r2SCAN+rVV10 gives Cs₂AgBSe₄ [P1̄] an E_form of -0.70 eV per atom.
r2SCAN predicts that Cs₂LiCoCl₆ [P3̄m1] has a ρ_calc of 3.40 g/cm³, a ΔE vs. competing phases of -17 meV per atom and an energy of cohesion of 3.28 eV per atom.
r2SCAN gives Be6B2O9 [P21] a ρ_calc of 3.10 g/cm³ and an energy of cohesion of 6.40 eV per atom.
r2SCAN+rVV10 predicts that Mn₄Fe₃S₈ [I4̄m2] has a magnetic moment of 0.40 μB per atom.
r2SCAN predicts that BaCaHg4P4 [I-4m2] has a bulk modulus K of 34 GPa.
r2SCAN predicts that Gd2VO4(AsO4) [I-4m2] has a ρ_calc of 5.76 g/cm³, a ΔE vs. competing phases of -1 meV per atom and an energy of cohesion of 6.10 eV per atom.
PBE gives K2HgSnSe4 [I-42m] a calculated bandgap energy of 1.48 eV. Experiment gives K2HgSnSe4 (tetragonal) a band gap of 2.01 eV.
r2SCAN predicts that Ba₃AlAs₃ [Cmce] has a magnetic moment of 0.00 μB per atom.
r2SCAN predicts that AgYTe₂ [R3̄m] has a ρ_calc of 6.39 g/cm³, a ΔE vs. competing phases of 65 meV per atom and an energy of cohesion of 3.91 eV per atom. Experimentally, AgYTe2 (trigonal, CuScS2 type, P3m1) has a density of 6.6 g/cm³ (X-ray).
HSE06 gives VAsO₄ [I4₁md] a largest atom-resolved magnetic moment of 1.47 μ_B, a J_s of 0.00 T and a ferromagnetic stabilization energy relative to the lowest competing magnetic order of -4 meV per magnetic atom.
r2SCAN gives KSr₂NbS₅ [I4/mcm] an atomic volume of 26.4 A^3/atom.
HSE06 gives MgAlBO₄ [Pnma] an E_form of -2.90 eV per atom.
optB86b-vdW gives Hg₂Se [C2/c] a ρ_calc of 9.81 g/cm³, a ΔE vs. competing phases of 56 meV per atom and a total DOS at the Fermi energy of 0.16 per eV per atom.
r2SCAN gives ThRh₂P₂ [P4/nmm] (remark: the magnetic order is undecided) a magnetic moment of 0.09 μB per atom.
HSE06 predicts that RbIF4 [I4/mcm] has a calculated direct band gap of 4.59 eV.
PBE gives YBC₃ [Pmc2₁] an E_form of -0.03 eV per atom.
r2SCAN+rVV10 predicts that KMg₂AlTe₄ [I4̄2m] has a ρ_calc of 3.90 g/cm³, a ΔE vs. competing phases of 79 meV per atom and an energy of cohesion of 3.20 eV per atom.
r2SCAN gives Y₂MnH₆ [Fm3̄m] a magnetic moment of 0.07 μB per atom.
r2SCAN predicts that MgAu₂Ga [P6₃/mmc] has a bulk modulus K of 107 GPa.
r2SCAN predicts that Cs₂AuSb [Cmcm] has an atomic volume of 42.9 A^3/atom.
PBE predicts that La₃Ru [Pnma] has a ρ_calc of 6.95 g/cm³, a ΔE vs. competing phases of -1 meV per atom, an energy of cohesion of 5.08 eV per atom and a total DOS at the Fermi energy of 1.20 per eV per atom.
r2SCAN+rVV10 gives Lu6PtI10 [P-1] an atomic volume of 35.2 A^3/atom.
r2SCAN predicts that LiZrIrSn [F4̄3m] has a ρ_calc of 10.09 g/cm³, a ΔE vs. competing phases of -128 meV per atom and an energy of cohesion of 5.26 eV per atom.
PBEsol+DMFT at 600 K, paramagnetic gives LiTcO₃ [R3c] (double counting: following, kelvin: 600) a DMFT mass enhancement of 1.8, a coefficient of the T-linear electronic heat capacity per formula unit in DMFT of 13.3 mJ/(mol K²), a max. long-lived local moment m_z (DMFT, PM phase) of 0.8 μ_B and a largest instantaneous local magnetic moment along one axis from DMFT of 1.92 μ_B.
r2SCAN+rVV10 predicts that Mn₃CoSi [P2₁3] has an atomic volume of 12.2 A^3/atom.
PBE predicts that LaHTe [P6₃/mmc] has a ρ_calc of 6.46 g/cm³, a ΔE vs. competing phases of 16 meV per atom and an energy of cohesion of 4.23 eV per atom.
r2SCAN+rVV10 predicts that RbNa₂Au₃Bi₂ [R3̄m] has a bulk modulus K of 27 GPa.
PBE predicts that Cs₃Ba₂As₂I [C2/c] has an E_form of -0.91 eV per atom.
r2SCAN predicts that Na₂Cu₄S₃ [C2/m] has an E_form of -0.62 eV per atom.
G0W0 from r2SCAN gives magnesium azide [Ama2] (start: r²SCAN) a min. E_g^dir (G0W0, r2SCAN start) of 8.45 eV and a r2SCAN-based G0W0 direct–fundamental gap difference of 0.04 eV.
r2SCAN+D3 predicts that HfZrS6 [Pm] has a ρ_calc of 4.66 g/cm³ and a ΔE vs. competing phases of 0 meV per atom.
r2SCAN+U gives Fe₃VO₆ [P1] a magnetic moment of 0.00 μB per atom.